We ran r²SCAN on Y8P3SeS4 [R-3m] and found that its N(EF) is 0.29 per eV per atom.

When the Ir-Pt compound IrPt4 [R-3m, #166] is calculated with r²SCAN, the N(EF) is 1.58 per eV per atom.

When Y6C2S [C2/m] is calculated with r²SCAN, the N(EF) is 0.54 per eV per atom.

When the zirconium chromium silicide Zr2Cr4Si5 [Ibam, #72] is calculated with r²SCAN, the N(EF) is 0.47 per eV per atom.